Calculated properties

Zr-doped PbTiO3 perovskite (4 Zr replacing Ti per 8 f.u.) (monoclinic Cc, single special quasirandom structure at zero stress, pseudocubic axes a ≤ b ≤ c) was studied in PBEsol on r2SCAN+rVV10 geometries (remark: not checked against measurements), where its mean Born dynamical charge of lead in the a direction equals 3.68 e, its site-averaged b-axis Born effective charge of lead equals 3.53 e, its mean Pb Born charge Z* parallel to the c axis equals 3.53 e, its mean Born dynamical charge of titanium in the a direction equals 5.76 e, its site-averaged b-axis Born effective charge of titanium equals 5.45 e and its mean Ti Born charge Z* parallel to the c axis equals 5.45 e.

Sr4Ti3O10 in the Ruddlesden-Popper structure with 4 substitutional Pb on the Sr sublattice per 2-formula-unit cell (lowest-energy arrangement found, stress-free, space group P1, axes of the ideal Ruddlesden-Popper cell with a ≤ b) was studied in PBEsol on r2SCAN+rVV10 geometries (remark: not checked against measurements; its symmetry isn't settled), where its mean Born dynamical charge of lead in the a direction equals 3.76 e, its site-averaged b-axis Born effective charge of lead equals 2.97 e, its mean Pb Born charge Z* parallel to the c axis equals 3.26 e, its mean Born dynamical charge of strontium in the a direction equals 2.58 e, its site-averaged b-axis Born effective charge of strontium equals 2.59 e and its mean Sr Born charge Z* parallel to the c axis equals 2.81 e.